* rhombohedral Mg2SSe (R-3m, No. 166), (0001)-plane biaxial strain: -3%, cell clamped out of plane: DFT (PBEsol) E_strain 21.34 meV/atom, mean in-plane stress σ_∥ (positive = tensile) -6.034 GPa
* Hf2HgI2Br2 (C2/m), on the lattice of Ti2HgI2Br2: DFT (r2SCAN) (remark: without LO-TO splitting) top zone-centre optical mode 199 cm^-1